DFT results

We ran HSE06 ΔSCF on r2SCAN+rVV10 geometries on a Si atom (in C3H9Si; bonded to 3 C, and to O of the surface) of the adsorbed product of the step O-H* + SiMe3(NMe2) → O-SiMe3* + HNMe2 on α-quartz SiO2(10-10) with 7.6 vicinal silanols per nm² (coverage 0.76 per nm²) (remark: not checked against measurements; the product may have lower forms) and found that its binding-energy shift ΔE_B of the Si 2p3/2 level from that of Si bound to N and 3 C in gaseous (CH3)3SiN(CH3)2 is 0.70 eV.